{"compound": "MgO(100) on hexagonal MoTe2(0001)", "method": "r²SCAN+rVV10", "work of separation [J/m²]": 0.419, "minimum atom–atom distance between film and substrate [Å]": 3.25, "interface dipole [eV]": -0.0145}
{"compound": "Lu3Si5/Si(111) interface", "method": "r²SCAN with HSE06 band edges", "electron barrier height [eV]": 0.149, "hole barrier height [eV]": 0.970}
{"compound": "Pnma SrSnO3(010) on Fm-3m Ba2MgWO6(100)", "method": "r²SCAN+rVV10", "work of separation [J/m²]": 2.84, "minimum atom–atom distance between film and substrate [Å]": 2.03, "interface dipole [eV]": 2.26}
{"compound": "Fm-3m SrS(100) on Imma Zn2SnO4(001) [spinel (100)]", "method": "r²SCAN+rVV10", "work of separation [J/m²]": 1.27, "minimum atom–atom distance between film and substrate [Å]": 2.26, "interface dipole [eV]": -0.202}
{"compound": "TaSi2/InGaAs2(001) interface", "method": "r²SCAN with HSE06 band edges", "remark": "this method failed a lab check: a barrier's change between two contacts on one III–V crystal; this method failed a lab check: a barrier's change between two nitrides or other such compounds on Si or Ge", "electron barrier height [eV]": -0.105, "hole barrier height [eV]": 0.624}
{"compound": "R-3m RbTmO2(10-14) on Cmcm Ta3N5(001)", "method": "r²SCAN+rVV10 with HSE06 band edges", "remark": "4f levels left out", "band offset VBM(RbTmO2) − VBM(Ta3N5) [eV]": -2.14, "band offset CBM(RbTmO2) − CBM(Ta3N5) [eV]": 0.745}
{"compound": "In0.1875Ga0.8125As0.6875Sb0.3125/In0.125Al0.6875Ga0.1875As0.625Sb0.375 on InP(001)", "method": "HSE06 + SOC", "band offset CBM(In0.125Al0.6875Ga0.1875As0.625Sb0.375) − CBM(In0.1875Ga0.8125As0.6875Sb0.3125) [eV]": 0.742, "band offset VBM(In0.1875Ga0.8125As0.6875Sb0.3125) − VBM(In0.125Al0.6875Ga0.1875As0.625Sb0.375) [eV]": 0.244, "calculated band gap of In0.1875Ga0.8125As0.6875Sb0.3125 [eV]": 0.569, "calculated band gap of In0.125Al0.6875Ga0.1875As0.625Sb0.375 [eV]": 1.55}
{"compound": "CoNi(100) surface", "space_group": "Pmma", "method": "RPBE", "energy of oxygen adsorption with the revised Perdew–Burke–Ernzerhof (RPBE) functional [eV]": 0.14}
{"compound": "NaTa6C6F2", "space_group": "P-4m2", "method": "DFT-r2SCAN", "magnetization M [Bohr magnetons per atom]": 0.0}
{"compound": "Ti5Ge3/ZnTe(110) interface", "method": "DFT-r2SCAN", "interfacial energy [J/m²]": 0.865}
{"compound": "In0.3125Ga0.6875As0.25Sb0.75/AlSb on GaSb(001)", "method": "HSE06 + SOC", "band offset CBM(AlSb) − CBM(In0.3125Ga0.6875As0.25Sb0.75) [eV]": 0.798, "band offset VBM(In0.3125Ga0.6875As0.25Sb0.75) − VBM(AlSb) [eV]": 0.345, "calculated band gap of In0.3125Ga0.6875As0.25Sb0.75 [eV]": 0.313, "calculated band gap of AlSb [eV]": 1.46}
{"compound": "K(111) on CaF2(111)", "method": "r²SCAN+rVV10", "minimum atom–atom distance between film and substrate [Å]": 2.91, "interface dipole [eV]": 0.602}
{"compound": "MgO(100) on AgLaOS(001), fit 2", "method": "r²SCAN+rVV10", "minimum atom–atom distance between film and substrate [Å]": 2.38}
{"compound": "Im-3m Nb(110) on Pm-3m SrTiO3(100)", "method": "r²SCAN+rVV10", "remark": "this method failed a lab check: work of separation", "work of separation [J/m²]": 2.83}
{"compound": "CaCl2(010)/BiSe2(100) heterostructure", "method": "r²SCAN+rVV10 with HSE06 band edges", "band offset VBM(CaCl2) − VBM(BiSe2) [eV]": -2.71, "band offset CBM(CaCl2) − CBM(BiSe2) [eV]": 3.39}
{"compound": "Cmcm YSi(010) on P63/mmc MoSe2(0001)", "method": "r²SCAN+rVV10", "minimum atom–atom distance between film and substrate [Å]": 2.93, "interface dipole [eV]": -1.94}